Simulation summary

Task: estimate the rVV10 result for Ca1 Ge3 S4 (Pm) ((010) in-plane biaxial strain of -1.2%).
Answer: softest optical mode frequency at q = 0 (negative if unstable) 32.41 cm⁻¹

Task: estimate the DFT (LDA) result for β-PbO2 (P42/mnm) (-1.2% biaxial strain in the (100) plane).
Answer: softest optical mode frequency at q = 0 (negative if unstable) 76.69 cm⁻¹

Task: estimate the WC result for Ag2 Au1 Ti1 (I4/mmm).
Answer: softest optical mode frequency at q = 0 (negative if unstable) 119.6 cm⁻¹

Task: estimate the PET-OMAD-S (machine-learned potential) result for Au1 Cd4 Zr1 (P6/mmm).
Answer: softest optical mode frequency at q = 0 (negative if unstable) -31.86 cm⁻¹

Q: What does DFT (r2SCAN) give for baddeleyite-type TiO₂ (P2₁/c) ((001) in-plane biaxial strain of +1.5%)?
A: The softest optical mode frequency at q = 0 (negative if unstable) is 132.0 cm⁻¹.

Q: What does EAM (force field) give for WPd2Ag (P4/mmm) (+1.5% biaxial strain in the (001) plane)?
A: The softest optical mode frequency at q = 0 (negative if unstable) is 73.98 cm⁻¹.

Q: What does hybrid DFT (HSE06) give for Al2 Pt5 Sc1 (I4/mmm) (fixed YPt₅Al₂ cell)?
A: The softest optical mode frequency at q = 0 (negative if unstable) is 67.48 cm⁻¹.

Task: estimate the hybrid DFT (HSE06) result for Al3 Cu3 Nb1 Ta1 (P4mm).
Answer: softest optical mode frequency at q = 0 (negative if unstable) 110.7 cm⁻¹

Task: estimate the DFT (PBEsol) result for Ag2 Cl6 Mg1 Sn1 (R3).
Answer: softest optical mode frequency at q = 0 (negative if unstable) 39.72 cm⁻¹, mean high-frequency relative permittivity 4.356, static refractive index n(0) averaged over directions 2.087 and optical anisotropy Δn (ne − no) -0.027

Task: estimate the PET-OMat-S (machine-learned potential) result for In4N3As (P3m1) (-1.2% uniaxial strain along [0001]).
Answer: softest optical mode frequency at q = 0 (negative if unstable) 37.54 cm⁻¹

Q: What does GFN1-xTB (tight binding) give for Ga2AlP2As (P3m1)?
A: The softest optical mode frequency at q = 0 (negative if unstable) is 56.71 cm⁻¹.

Q: What does PET-MAD-S 1.6 (machine-learned potential) give for CdPb3S3Se (R3m)?
A: The softest optical mode frequency at q = 0 (negative if unstable) is 36.53 cm⁻¹.

Task: estimate the DFT (PBEsol) result for Ru3 Ta4 W1 (I4/mmm).
Answer: softest optical mode frequency at q = 0 (negative if unstable) 104.8 cm⁻¹, phonon contribution to the basal-plane electrical resistivity at room temperature 58.19 μΩ-cm, e-ph resistivity at room temperature (I ∥ c) 94.45 μΩ-cm, EPC constant λ 1.088 and electron mean free path (EMFP) at room temperature 2.456 nm

Q: What does DFT (LDA) give for Ba1 In2 Mg2 (I4/mmm) (fixed BaMg₂Au₂ cell)?
A: The softest optical mode frequency at q = 0 (negative if unstable) is 89.60 cm⁻¹.

Q: What does MACE-MPA-0 (machine-learned potential) give for Ba1 O3 Pd1 (P6₃mc)?
A: The softest optical mode frequency at q = 0 (negative if unstable) is 72.17 cm⁻¹.

Task: estimate the SOGGA11 result for Ba1 N2 Si1 (I4̄2d) (+2.4% (110) biaxial strain, out-of-plane dimension fixed).
Answer: softest optical mode frequency at q = 0 (negative if unstable) 63.00 cm⁻¹, mean high-frequency relative permittivity 5.948 and static refractive index n(0) averaged over directions 2.439